r²SCAN run on Ag5 Al2 Ga2 (space group C2/m) finished: electronic density of states at the Fermi level N(EF) = 0.28 per eV per atom
r²SCAN+U run on Ba2 Cr1 F1 O3 (space group P4/nmm) finished: enthalpy of formation = -3.05 eV atom⁻¹
r²SCAN run on Cu4 Fe1 Ge2 S8 Zn1 (space group Amm2) finished: dE_g/dP = -5.2 meV/GPa, theoretical volume deformation potential of the band gap aV = 0.44 eV, log-log slope of magnetic moment versus volume = 0.14, B = 83.1 GPa
r²SCAN+U shifted to the HSE06 gap run on Ac1 Mo2 O8 Sr1 (space group I-4m2) finished: refractive index extrapolated to infinite wavelength = 2.02, clamped-ion dielectric permittivity ε(∞) = 4.08, optical constant n at 589 nm = 1.97, long-wavelength Δn = 0.127, optical birefringence at 589 nm = 0.126, energy at which direct absorption first reaches 1 per micrometre = 1.38 eV